Calculations on Rh3Cu3Ni2 (space group R-3m) with SevenNet-l3i5 (machine-learned potential) yield a ΔE_f of 0.10 eV per atom.
Calculations on PtPdSi2 (space group Pmc2_1) with DFT-LDA yield a ΔE_f of -0.68 eV per atom.
With DFT (PBE), we obtain for a 2D sheet of BiSb3Te6 a ΔE_f of -0.14 eV per atom.
With SevenNet-0 (machine-learned potential), we obtain for Co5Ge2Si3 (space group P4/mmm) a ΔE_f of -0.31 eV per atom.